Task: estimate the PET-OMAD-S (machine-learned potential) result for ordered In₀.₇₅Ga₀.₂₅N [Cm].
Answer: volume per atom 14.4 A^3/atom

Task: estimate the hybrid DFT (HSE06) result for TaK₃S₄ [P4̄3m].
Answer: theoretical Eg 4.08 eV